First-principles data

tetragonal MoO2 by DFT-r2SCAN -> lowest Γ-point phonon frequency excluding acoustic modes (imaginary reported as negative) 160.2 cm⁻¹
Ba2La4SO7 (space group R3m), +4.5% biaxial strain in the (0001) plane by DFT-r2SCAN -> calculated band-gap energy 3.8 eV
Zr3Ti3Ge2Sb (space group P-62m) by DFT-PBEsol -> elastic constant C33 181.9 GPa, elastic constant C44 88.69 GPa, VRH Poisson's ratio 0.274, longitudinal wave velocity of the polycrystalline aggregate 5.835 km/s, transverse wave speed cT in a polycrystalline solid 3.254 km/s, ΘD (elastic) 408.3 K
Cd7Sn intermetallic (space group Fm-3m) by DFT-r2SCAN (remark: without LO-TO splitting) -> highest-frequency Γ mode without LO–TO splitting 130 cm⁻¹
AlIn2P2As (space group P3m1), -1.5% (0001) biaxial strain by M06 -> calculated minimum direct band gap 2.193 eV
silver bismuth sulfide AgBi3S6 (space group P-1), uniaxial strain ε = -1.6% along [010] by optPBE-vdW -> energy relative to the unstrained structure 1.280 meV/atom, uniaxial stress σ (positive in tension) -1.005 GPa
W2CSe2 (space group R-3m) by RPA@r²SCAN -> E_f -0.2 eV/atom
tungsten germanide WGe2 (space group I4/mmm), uniaxial strain ε = +0.5% along [110] by optB88-vdW -> volume 16 Å³ per atom
rubidium potassium zinc antimonide RbKZn2Sb2 (space group P-3m1) by DFT (LDA) (remark: without LO-TO splitting) -> highest-frequency Γ mode without LO–TO splitting 218 cm⁻¹
cadmium chromium fluoride CdCrF6 (space group R-3) by B1WC -> net magnetization 0.2 μ_B/atom
PdRb2AsP (space group P21/m), +2.4% (001) biaxial strain by DD-RSH-CAM -> calculated minimum direct band gap 2.346 eV
CdPb2S2Se (space group Cm), +2% (001) biaxial strain by DFT-r2SCAN -> distance from Pb to its farthest first-shell neighbor 3.437 Å, strain along the (001) plane normal -2.034 %